First-principles data

## gas-phase reaction Rh[MeC(NMe)2](CO)2 + Cl → Rh(CH3NC(CH2)NCH3)(CO)2 + HCl, Me-amd: N,N'-dimethylacetamidinate
PW6B95-D3(BJ)//ωB97X-D3(BJ) results
remark: the same calculation in ωB97M-V missed its lab check on transition metals' reaction enthalpies
Δ_rH(298 K): -32.3 kJ mol⁻¹

## gas-phase protolysis Ru(CH3)Cp(CO)2 + HI → Ru(CH3)I(CO)2 + CpH
PBE0-D3(BJ)//ωB97X-D3(BJ) results
remark: the same calculation in ωB97M-V missed its lab check on transition metals' reaction enthalpies
Δ_rH(298 K): 90.0 kJ mol⁻¹

## the gas-phase protolysis SiF2I2 + HI → SiFI3 + HF
PBE0-D3(BJ)//ωB97X-D3(BJ) results
Δ_rH(298 K): 56.3 kJ mol⁻¹

## the gas-phase ligand exchange CoCl2 + SiH2I2 → CoClI + SiH2ClI
CCSD(T)//ωB97X-D3(BJ) results
remark: not checked against measurements
Δ_rH(298 K): -27.3 kJ mol⁻¹

## gas-phase protolysis Pt(CH3)(NH2)2Cp + NH3 → Pt(NH2)3Cp + CH4
ωB97M-V//ωB97X-D3(BJ) results
remark: this method missed its lab check on transition metals' reaction enthalpies; a ground state's spin is unsure
Δ_rH(298 K): 33.4 kJ mol⁻¹
Δ_rG(100 °C, 1 bar): 40.3 kJ mol⁻¹
Δ_rG(200 °C, 1 bar): 42.3 kJ mol⁻¹
Δ_rG(300 °C, 1 bar): 44.4 kJ mol⁻¹
Δ_rG(400 °C, 1 bar): 46.6 kJ mol⁻¹

## the gas-phase protolysis Hf(OH)2F2 + H2O → Hf(OH)3F + HF
PBE0-D3(BJ)//ωB97X-D3(BJ) results
remark: the same calculation in ωB97M-V missed its lab check on transition metals' reaction enthalpies
Δ_rH(298 K): 51.1 kJ mol⁻¹

## bimolecular gas-phase exchange TiH3Br + AlH3 → TiH4 + AlH2Br
ωB97M-V//ωB97X-D3(BJ) results
remark: not checked against measurements
Δ_rH(298 K): 44.3 kJ mol⁻¹
Δ_rG(100 °C, 1 bar): 45.1 kJ mol⁻¹
Δ_rG(200 °C, 1 bar): 45.3 kJ mol⁻¹
Δ_rG(300 °C, 1 bar): 45.5 kJ mol⁻¹
Δ_rG(400 °C, 1 bar): 45.6 kJ mol⁻¹

## gas-phase silyl group transfer between SiBr4 and Si2Cl6 producing SiBr3SiCl3 and SiBrCl3
ωB97M-V//ωB97X-D3(BJ) results
remark: not checked against measurements
Δ_rH(298 K): -7.5 kJ mol⁻¹
Δ_rG(100 °C, 1 bar): -12.5 kJ mol⁻¹
Δ_rG(200 °C, 1 bar): -13.8 kJ mol⁻¹
Δ_rG(300 °C, 1 bar): -15.2 kJ mol⁻¹
Δ_rG(400 °C, 1 bar): -16.5 kJ mol⁻¹

## gas-phase formation of SiI4 and HBr from SiBrI3 and HI by protonolysis
ωB97M-V//ωB97X-D3(BJ) results
Δ_rH(298 K): 10.8 kJ mol⁻¹
Δ_rG(100 °C, 1 bar): 15.9 kJ mol⁻¹
Δ_rG(200 °C, 1 bar): 17.5 kJ mol⁻¹
Δ_rG(300 °C, 1 bar): 19.1 kJ mol⁻¹
Δ_rG(400 °C, 1 bar): 20.7 kJ mol⁻¹

## protonolysis reaction HfF4 + (CH3)3CNH2 → Hf((CH3)3CNH)F3 + HF in the gas phase
PBE0-D3(BJ)//ωB97X-D3(BJ) results
remark: the same calculation in ωB97M-V missed its lab check on transition metals' reaction enthalpies
Δ_rH(298 K): 92.9 kJ mol⁻¹

## the gas-phase ligand exchange TaH2Cl3 + SiH4 → TaH3Cl2 + SiH3Cl
r²SCAN-D4//ωB97X-D3(BJ) results
remark: not checked against measurements
Δ_rH(298 K): 74.2 kJ mol⁻¹

## gas-phase ligand exchange between Sc(N(CH3)2)3 and BH3 yielding ScH(N(CH3)2)2 and BH2N(CH3)2
PBE0-D3(BJ)//ωB97X-D3(BJ) results
remark: not checked against measurements
Δ_rH(298 K): -71.4 kJ mol⁻¹

## gas-phase formation of Mo(NH2)2Cl2 and HCl from Mo(NH2)Cl3 and NH3 by protonolysis
PW6B95-D3(BJ)//ωB97X-D3(BJ) results
remark: the same calculation in ωB97M-V missed its lab check on transition metals' reaction enthalpies
Δ_rH(298 K): 59.9 kJ mol⁻¹

## the gas-phase protolysis NbH2Cl3 + H2 → NbH3Cl2 + HCl
PW6B95-D3(BJ)//ωB97X-D3(BJ) results
remark: the same calculation in ωB97M-V missed its lab check on transition metals' reaction enthalpies
Δ_rH(298 K): 122.3 kJ mol⁻¹

## protonolysis reaction WCl6 + CH3C(O)OH → W(CH3C(O)O)Cl5 + HCl in the gas phase
r²SCAN-D4//ωB97X-D3(BJ) results
remark: the same calculation in ωB97M-V missed its lab check on transition metals' reaction enthalpies
Δ_rH(298 K): 2.7 kJ mol⁻¹

## bimolecular gas-phase exchange NbI5 + BCl3 → NbClI4 + BCl2I
r²SCAN-D4//ωB97X-D3(BJ) results
remark: not checked against measurements
Δ_rH(298 K): 15.1 kJ mol⁻¹

## gas-phase reaction CHCCHCCO → CHCCCCO + H
RPBE//PBE0-D3(BJ) results
Δ_rH(298 K): 301.2 kJ mol⁻¹

## the gas-phase oxidative addition Pt(CH3)2(cod) + HF → PtH(CH3)2(cod)F, cod: 1,5-cyclooctadiene
PW6B95-D3(BJ)//ωB97X-D3(BJ) results
remark: the same calculation in ωB97M-V missed its lab check on transition metals' reaction enthalpies; the path may end in a higher isomer of the product
Δ_rH(298 K): 52.7 kJ mol⁻¹

## Cu(dmap)2 + OH → Cu(CH3N(CH3)CHCH(CH3)O)(dmap) + H2O in the gas phase, dmap: 1-dimethylamino-2-propoxide
PBE0-D3(BJ)//ωB97X-D3(BJ) results
remark: the same calculation in ωB97M-V missed its lab check on transition metals' reaction enthalpies
Δ_rH(298 K): -139.9 kJ mol⁻¹

## gas-phase silyl group transfer between WOF4 and SiHCl3 producing WO(SiCl3)F3 and HF
CCSD(T)//ωB97X-D3(BJ) results
remark: not checked against measurements
Δ_rH(298 K): 129.7 kJ mol⁻¹

## the gas-phase protolysis SiCl(CH3)3 + PH3 → CH3Si(CH3)2PH2 + HCl
r²SCAN-D4//ωB97X-D3(BJ) results
Δ_rH(298 K): 91.6 kJ mol⁻¹

## gas-phase formation of Ga(CH3)F2 and CH4 from Ga(CH3)2F and HF by protonolysis
CCSD(T)//ωB97X-D3(BJ) results
Δ_rH(298 K): -95.1 kJ mol⁻¹

## gas-phase abstraction WH2Cp2 + O → WHCp2 + OH
PBE0-D3(BJ)//ωB97X-D3(BJ) results
remark: the same calculation in ωB97M-V missed its lab check on transition metals' reaction enthalpies; strong spin-orbit coupling is left out
Δ_rH(298 K): -126.6 kJ mol⁻¹

## gas-phase abstraction Cu(P(CH3)3)(acac) + CH3 → Cu(CH3C(O)CHC(CH2)O)(P(CH3)3) + CH4, acac: acetylacetonate
ωB97M-V//ωB97X-D3(BJ) results
remark: this method missed its lab check on transition metals' reaction enthalpies
Δ_rH(298 K): -42.5 kJ mol⁻¹
Δ_rG(100 °C, 1 bar): -40.1 kJ mol⁻¹
Δ_rG(200 °C, 1 bar): -39.5 kJ mol⁻¹
Δ_rG(300 °C, 1 bar): -38.9 kJ mol⁻¹
Δ_rG(400 °C, 1 bar): -38.3 kJ mol⁻¹

## gas-phase oxidative-addition pathway from IrH(PF3)3 + SiH2Cl2 to IrH2(SiHCl2)(PF3)3
PW6B95-D3(BJ)//ωB97X-D3(BJ) results
remark: the same calculation in ωB97M-V missed its lab check on transition metals' reaction enthalpies
Δ_rH(298 K): -155.8 kJ mol⁻¹

## gas-phase abstraction Rh(EtCp)(cod) + OH → Rh(cyclo[CH2CH2CHCHCH2CHCHCH])(EtCp) + H2O, cod: 1,5-cyclooctadiene
PW6B95-D3(BJ)//ωB97X-D3(BJ) results
remark: the same calculation in ωB97M-V missed its lab check on transition metals' reaction enthalpies
Δ_rH(298 K): -128.5 kJ mol⁻¹

## gas-phase formation of SiCl(OH)3 and CH4 from SiCl(CH3)(OH)2 and H2O by protonolysis
CCSD(T)//ωB97X-D3(BJ) results
Δ_rH(298 K): -105.0 kJ mol⁻¹

## gas-phase formation of TiH2F2 and HF from TiHF3 and H2 by protonolysis
ωB97M-V//ωB97X-D3(BJ) results
remark: this method missed its lab check on transition metals' reaction enthalpies
Δ_rH(298 K): 201.5 kJ mol⁻¹
Δ_rG(100 °C, 1 bar): 191.8 kJ mol⁻¹
Δ_rG(200 °C, 1 bar): 189.3 kJ mol⁻¹
Δ_rG(300 °C, 1 bar): 187.0 kJ mol⁻¹
Δ_rG(400 °C, 1 bar): 184.7 kJ mol⁻¹

## bimolecular gas-phase exchange HfHF3 + SiH4 → HfH2F2 + SiH3F
ωB97M-V//ωB97X-D3(BJ) results
remark: not checked against measurements
Δ_rH(298 K): 105.1 kJ mol⁻¹
Δ_rG(100 °C, 1 bar): 99.5 kJ mol⁻¹
Δ_rG(200 °C, 1 bar): 98.0 kJ mol⁻¹
Δ_rG(300 °C, 1 bar): 96.4 kJ mol⁻¹
Δ_rG(400 °C, 1 bar): 94.9 kJ mol⁻¹

## the gas-phase abstraction Al(N(CH3)2)3 + Cl → Al(CH3NCH2)(N(CH3)2)2 + HCl
PW6B95-D3(BJ)//ωB97X-D3(BJ) results
Δ_rH(298 K): -57.2 kJ mol⁻¹

## gas-phase reaction of copper N,N'-dimethylacetamidinate, Cu(Me-amd), with atomic oxygen to form Cu(CH3NC(CH2)NCH3) and OH, Me-amd: N,N'-dimethylacetamidinate
r²SCAN-D4//ωB97X-D3(BJ) results
remark: the same calculation in ωB97M-V missed its lab check on transition metals' reaction enthalpies
Δ_rH(298 K): -56.8 kJ mol⁻¹

## gas-phase formation of Ti(NH2)3Br and HBr from Ti(NH2)2Br2 and NH3 by protonolysis
PW6B95-D3(BJ)//ωB97X-D3(BJ) results
remark: the same calculation in ωB97M-V missed its lab check on transition metals' reaction enthalpies
Δ_rH(298 K): 81.7 kJ mol⁻¹